Simulation summary

Formula & Space group & System & Functional & Remark & Result \\
\hline
hexagonal lanthanum oxide & - & O self-interstitial paired with a Hf-on-La substitution, charge 0, spin 1/2, about Cs symmetry, nucleus: La with 7 O at 2.37 to 2.71 Å, 2.56 Å from the atom with the most spin, mean of 2 alike & HSE06 & this charge is never the stable one; the isotropic part lacks core polarization & principal ¹³⁹La hyperfine value (smallest in size) -8.82 MHz; principal ¹³⁹La hyperfine value (middle in size) -11.6 MHz; principal ¹³⁹La hyperfine value (largest in size) -13.1 MHz \\
InAlP2 (P-4m2) with Zn on 12.5% of the In sites (1.4×10²¹ cm⁻³) & - & ordered alloy, periodic array of neutral dopants, at the undoped r2SCAN lattice, no spin-orbit coupling & TASK on r2SCAN geometries & not checked against measurements; the band edge that is followed isn't the host's outermost in this method & calculated band gap of the undoped host 2.575 eV \\
gaseous Mo(EtCp) & - & name: (ethylcyclopentadienyl)molybdenum & B2GP-PLYP-D3(BJ)//ωB97X-D3(BJ) & this method's mean absolute error is over its lab check's limit & adiabatic electron affinity 0.95 eV \\
Si2N2O (disilicon dinitride oxide) & Cmc21 & Cr-on-Si substitution, charge 0, spin 1, about C1 symmetry, nucleus: N with 2 Si at 1.71 Å and 1 Cr at 1.83 Å, 1.83 Å from the atom with the most spin & HSE06 & - & isotropic ¹⁴N hyperfine coupling a -4.92 MHz; axial ¹⁴N hyperfine coupling b (A∥ = a + 2b) -0.95 MHz; quadrupole coupling eQVzz/h of ¹⁴N -1.55 MHz; field-gradient asymmetry η 0.10; net spin on the atom (in its Voronoi cell) 0.016 electrons; net s spin on the atom (in its PAW sphere) -0.003 electrons \\